DFT results

r²SCAN+U gives LiMnO2 in P2_1/c a shear modulus of 89 GPa and a Young's modulus E of 214 GPa.
r2SCAN meta-GGA gives Y6Hf12Ga4N9 in P-1 a shear modulus of 102 GPa and a Young's modulus E of 252 GPa.
r2SCAN meta-GGA gives Mg15PdHf16N32 in I-4m2 a shear modulus of 151 GPa and a Young's modulus E of 362 GPa.
r2SCAN meta-GGA predicts that Sc3V7C8 in I4/m has a shear modulus of 151 GPa and a Young's modulus E of 366 GPa.
r2SCAN meta-GGA gives CaSiF6 in P63/m a shear modulus of 17 GPa and a Young's modulus E of 40 GPa.
r2SCAN meta-GGA predicts that monoclinic Cu2SiS3 in Cc has a shear modulus of 40 GPa and a Young's modulus E of 103 GPa.
GGA-PBEsol gives LiHg2AlO4 in P2/c a shear modulus of 17 GPa and a Young's modulus E of 46 GPa.
r2SCAN meta-GGA gives LiLa3Ta2O8F4 in C2/c a shear modulus of 45 GPa and a Young's modulus E of 120 GPa.
r2SCAN meta-GGA gives RbSc2Hf4B10O2 in P3m1 a shear modulus of 154 GPa and a Young's modulus E of 367 GPa.
r2SCAN meta-GGA gives Mo3Te4 in R-3 a shear modulus of 14 GPa and a Young's modulus E of 38 GPa.
r2SCAN meta-GGA gives rock-salt ScN in Fm-3m a shear modulus of 169 GPa and a Young's modulus E of 401 GPa.
r2SCAN meta-GGA predicts that Ru7Nb3O20 in P2_1/m has a shear modulus of 95 GPa and a Young's modulus E of 251 GPa.